Calculated properties

Calculations on the band of the bend of OH bonded to Hf and Si (one mode per cell) at the reacting site after the step Hf-O-H* + ZrCl4 → Hf-O-ZrCl3* + HCl (earlier: HfCl4 binds at O-H and loses Cl as HCl, then H2O replaces the grafted group's Cl with OH, releasing HCl (three times)) on α-cristobalite SiO2(101) surface with 4.9 single silanol groups per nm² (A_cell = 1.6 nm²) with r2SCAN+rVV10 (remark: not checked against measurements; the product may have lower forms) yield an infrared band strength per cell for out-of-plane polarisation of 150 km/mol.
Calculations on a single copper adatom at an A-type step, with its square microfacet, on Pd(111) with transition-state theory on r2SCAN+rVV10 with PBEsol's prefactor (remark: this method missed its lab check on barriers; the slab's magnetism may be an artefact) yield a terrace diffusion hop rate per path at 25 °C of 1.5e+10 s⁻¹ and a terrace diffusion hop rate per path at 100 °C of 4.2e+10 s⁻¹.